{"compound": "HfAg3S4", "space_group": "P-43m", "system": "Sc substituting for Hf, 1 in 4", "method": "DFT-r2SCAN", "density of states N(E) averaged over approximately EF ± 0.4 eV [states/eV per atom]": 0.734}